Simulation summary

Ge2BiSb3Se8 (Cm) was studied in LDA, where its volume equals 23.9 Å³ per atom.
CdZn3Se4 (P-43m, cubic) was studied in PBEsol (remark: doubtful), where its static dielectric constant equals 11.0.